At the r²SCAN level, ErFeSi (P4/nmm, No. 129) shows a ρ of 7.81 g/cm^3, a signed distance to the hull of all other phases (positive above) of 33 meV/atom and a N(EF) of 0.33 per eV per atom.

According to Boltzmann equation in r²SCAN, AgCuHgS4Sn (I-4, No. 82) (remark: without scattering by electrons) has a maximum-to-minimum directional phonon thermal conductivity ratio at 300 K from the r²SCAN functional of 1.27, a lowest directional κL at 300 K (r2SCAN) of 0.87 W/(m K) and an isotropic average of the lattice thermal conductivity tensor at 300 K (Boltzmann transport, r2SCAN meta-GGA) of 1.02 W/(m K).